Calculated properties

compound  space group  theory  result
Sr3Pd6Ga2  Im-3m  DFT-r2SCAN  states at the Fermi level per eV per atom of its element (Sr 4d) 0.45; states at the Fermi level per eV per atom of its element (Pd 4d) 0.19; states at the Fermi level per eV per atom of its element (Ga 4s) 0.047; states at the Fermi level per eV per atom of its element (Ga 4p) 0.48
Ti$_8$FeRh$_3$  P4/mmm, no. 123  DFT-r2SCAN  states at the Fermi level per eV per atom of its element (Ti 3d) 0.54; states at the Fermi level per eV per atom of its element (Fe 3d) 0.51; states at the Fermi level per eV per atom of its element (Rh 4d) 0.18
SrRh2B2  Fddd  DFT-r2SCAN  states at the Fermi level per eV per atom of its element (Sr 4d) 0.15; states at the Fermi level per eV per atom of its element (Rh 4d) 0.15; states at the Fermi level per eV per atom of its element (B 2p) 0.16
Y$_2$FePt$_3$Ge$_4$  P-4m2, no. 115  DFT-r2SCAN  states at the Fermi level per eV per atom of its element (Y 4d) 0.52; states at the Fermi level per eV per atom of its element (Fe 3d) 1.14; states at the Fermi level per eV per atom of its element (Pt 5d) 0.22; states at the Fermi level per eV per atom of its element (Ge 4s) 0.045; states at the Fermi level per eV per atom of its element (Ge 4p) 0.27
NiAuZn$_3$  P2$_1$/m, no. 11  DFT-r2SCAN  states at the Fermi level per eV per atom of its element (Ni 3d) 0.43; states at the Fermi level per eV per atom of its element (Au 5d) 0.059; states at the Fermi level per eV per atom of its element (Zn 3d) 0.007
La2IrGa2  C2/m  DFT-r2SCAN  states at the Fermi level per eV per atom of its element (La 5d) 0.83; states at the Fermi level per eV per atom of its element (La 4f) 0.11; states at the Fermi level per eV per atom of its element (Ir 5d) 0.42; states at the Fermi level per eV per atom of its element (Ga 4s) 0.038; states at the Fermi level per eV per atom of its element (Ga 4p) 0.65
Ba$_2$AuZn$_4$Al$_3$  P-4m2, no. 115  DFT-r2SCAN  states at the Fermi level per eV per atom of its element (Ba 5d) 0.67; states at the Fermi level per eV per atom of its element (Au 5d) 0.073; states at the Fermi level per eV per atom of its element (Zn 3d) 0.011; states at the Fermi level per eV per atom of its element (Al 3p) 0.61
BaCa$_2$RuO$_5$  Immm, no. 71  DFT-r2SCAN  states at the Fermi level per eV per atom of its element (Ba 5d) 0.021; states at the Fermi level per eV per atom of its element (Ca 3d) 0.014; states at the Fermi level per eV per atom of its element (Ru 4d) 0.57; states at the Fermi level per eV per atom of its element (O 2p) 0.048